{"compound": "SiC", "space_group": "P63mc", "system": "interstitial H at the single Shockley stacking fault (3,1) on (0001), 4H polytype, Zhdanov numbers counted towards the Si face, charge +1", "method": "HSE06 on r2SCAN geometries (VASP)", "remark": "not checked against measurements; a relaxation didn't converge; uncertain by about 0.005 eV from the potential step across the fault", "ΔE_seg (most stable site in or adjacent to the polar fault vs. the side where the guest is lower in energy, < 0 if bound) [eV]": 0.006}
{"compound": "otherwise bare Si0.25Ge0.75(001)-2×1", "system": "reaction Cl* + H* → HCl(g) (recombinative desorption) at neighbouring atoms of two dimers in one row (Si-Cl and Si-H), 2.51 nm² slab cell", "method": "transition-state theory on HSE06-D3(BJ)//r2SCAN+rVV10", "remark": "r2SCAN+rVV10 missed its lab check on barriers; one random arrangement of the alloy; the products lie above the transition state; the saddle may be that of another motion", "log10 k (k in s⁻¹) at 300 °C": -5.4, "log10 k (k in s⁻¹) at 400 °C": -2.5, "log10 k (k in s⁻¹) at 500 °C": -0.2}
{"compound": "a-Si3N4 slab terminated by NH2 (4.3 nm⁻²) and NH (4.3 nm⁻²)", "system": "reaction [C4H11O3Si]* + Mo(CO)6 → [C4H11O3Si]Mo(CO)5* + CO at a full inhibitor layer of butyltrihydroxysilane (bound by Si(nBu)(OH)3 + NH2* → SiC4H11O3* + NH3; 3.4 per nm²), less one molecule per cell,, lateral cell area: 1.16 nm²", "method": "optB88-vdW//r2SCAN+rVV10", "remark": "not checked against measurements; its edge-sharing tetrahedra may be unusually reactive; one patch of a glass that a learned potential made; the reference layer relaxed to a lower form; the slab has a lower form", "ΔEr for forming the adsorbed products from the non-interacting reactants [eV]": -0.17}
{"compound": "reaction 3 Rh(CH2CHCH2)3(g) + 4 SiH3CH3(g) → Rh3Si4(s) + 31/3 CH3CHCH2(g) + 7/2 H2(g)", "method": "ωB97M-V with measured sublimation enthalpies and rev-vdW-DF2's formation energy of the solid", "remark": "this method missed its lab check", "ΔH_rxn(298 K) [eV]": -10.33}